Calculations on CuIn3Sb2Te2 in P-4m2, tetragonal (-3% uniaxial strain along [100]) with PET-OMAD-S (machine-learned potential) yield a frequency of the lowest Γ-point optical mode (negative values denote imaginary frequencies) of 35.49 cm⁻¹.